* CdHg4Se3STe [C2221]: PBEsol+D3(BJ) (remark: doubtful: it includes the strain energy of another functional's geometry) formation energy -0.18 eV/atom
* Pt3Nb2S8 [P-3m1, No. 164]: SCAN+rVV10 volume per atom 24.8 Å³/atom
* Ni2SnSb [P-6m2, No. 187]: DFT (r2SCAN) density of states within about 0.2 eV of the Fermi energy 0.477 states/eV per atom, mean Fermi velocity ⟨vF⟩ 6.776 10⁵ m/s
* Ta5WCo4 [P4/mmm, No. 123], using the Ta5WMo4 cell parameters: DFT-PBEsol transverse wave speed cT in a polycrystalline solid 1.862 km/s, Debye temperature from elastic constants 245.4 K
* Rb4BeAsP [P1, No. 1]: DFT-PBEsol formation energy -0.35 eV/atom
* Ta7Ru [I4/mmm, No. 139]: hybrid DFT (HSE06) bulk modulus B 221 GPa
* Mg2Co2Ge [P4/mbm, No. 127]: hybrid DFT (HSE06) calculated Eg 0.00 eV
* TiSn2S3Se3 [R3, No. 146], +2% strain along [11-20], no Poisson relaxation: rev-vdW-DF2 E_strain 2.687 meV atom⁻¹, σ (uniaxial, tension positive) 1.897 GPa
* Be3ZnS3Te [Pm, No. 6]: PBE0 calculated direct band gap 3.244 eV, median photon energy hν for optical transitions 7.968 eV
* Y3GaAl3P7 [R3m, No. 160]: evGW0@r²SCAN calculated direct band gap 2.058 eV
* ZrPtAl [P-62m], -3% uniaxial strain along [1-100], other dimensions held: DFT (r2SCAN) E_strain 12.29 meV atom⁻¹, σ (uniaxial, tension positive) -7.545 GPa
* GeAs2Te4 [R-3m]: HSEsol calculated direct band gap 0.499 eV
* HfFeAl5 [P4/mmm, No. 123]: hybrid DFT (HSE06) (remark: doubtful: the average over energy may be far from the value at the Fermi level itself, and can even change the other way) density of states within about 0.2 eV of the Fermi energy 0.281 states/eV per atom
* MnPd2Ga [I4/mmm, No. 139]: DFT-PBEsol volume per atom 14.1 Å³/atom
* TiAl3-type Pd3In [I4/mmm, No. 139], -1.5% [100] uniaxial strain: PET-OMat-S (machine-learned potential) volume per atom 16.4 Å³/atom
* Ga5N3Sb2 [R3m, No. 160]: DFT (LDA) density of states within about 0.2 eV of the Fermi energy 0.238 states/eV per atom
* Cd2SnSe3S [Cm, No. 8], +3.6% strain along [001], no Poisson relaxation: B3PW91 calculated direct band gap 2.396 eV
* ZnHg4Se2Te3 [I-4m2, No. 119], using the CdHg4Se2Te3 cell parameters: SG4 G_Hill 15.72 GPa, E_VRH 41.39 GPa, second-order elastic constant C11 63.42 GPa, second-order elastic constant C12 18.54 GPa, second-order elastic constant C13 31.31 GPa, second-order elastic constant C33 49.09 GPa
* C2H6Cl5TaTe [Cmc2_1, No. 36]: rVV10 (remark: without LO-TO splitting) top zone-centre optical mode 3099 1/cm
* YSb2O4Cl [P4/mmm, No. 123]: DFT (r2SCAN) wavenumber of the lowest-lying optical phonon at the Brillouin zone centre (negative if imaginary) 72.00 1/cm
* C4Br4S3 [P-1, No. 2]: r²SCAN+D3(BJ) volume per atom 22.9 Å³/atom
* LiBSe2 [I-42d, No. 122]: hybrid DFT (HSE06) strong optical absorption onset E_onset at 10 μm⁻¹ 4.746 eV, R at 589 nm 17.72 %, n at 589 nm 2.454, extinction coefficient k at 589 nm 0.000, n at 193 nm 3.150, extinction coefficient k at 193 nm 1.747
* Ca2Ti2O5 [P4/mmm, No. 123]: PBEsol+DMFT largest lasting magnetic moment of any d shell in the paramagnetic regime 0.151 Bohr magnetons, largest equal-time local magnetic moment of any d shell 1.321 Bohr magnetons, quasiparticle mass enhancement 1.252
* BaCaMnCoO5 [I4/mmm], +2% uniaxial strain along [001], other dimensions held: DFT-PBEsol density of states within about 0.4 eV of the Fermi energy 0.470 states/eV per atom, spin polarization near the Fermi level -36.38 %, maximum local spin moment 3.018 Bohr magnetons